[PBE] Cd2S3Te3Zn4 (space group Cm), Te-site I (I_Te) (site 2 of 3), 1 in 9: computed widest gap near the Fermi level = 0.465 eV, computed gap between filled and empty levels = 0.000 eV
[HSE06] C4PbSi3 (space group Pmm2): computed widest gap near the Fermi level = 1.572 eV, computed gap between filled and empty levels = 1.572 eV